{"compound": "In3AlO6", "space_group": "R3", "system": "-1.6% biaxial strain in the (0001) plane", "method": "PBEsol", "a-axis lattice constant [Å]": 5.252, "unit cell dimension c [Å]": 14.28, "density [g/cm^3]": 6.826, "average nearest-neighbor distance [Å]": 1.982, "shortest In–neighbor distance in the first coordination shell [Å]": 2.091, "longest In–X distance (X = first-shell neighbor) [Å]": 2.269}
{"compound": "In₂GaAs₃", "space_group": "No. 186", "system": "+1% isotropic strain within the (0001) plane", "method": "PBEsol+D3(BJ)", "volume per atom [Å^3/atom]": 26.0}
{"compound": "BePtS3", "space_group": "Cmcm", "system": "at 4 GPa", "method": "PBE", "calculated energy gap [eV]": 0.00}
{"compound": "ordered Ta₂.₅Nb₀.₅VC₄", "space_group": "No. 10", "system": "+1.5% uniaxial strain parallel to [100]", "method": "r2SCAN", "longest Nb–X distance (X = first-shell neighbor) [Å]": 2.228, "average lateral strain [%]": -0.315}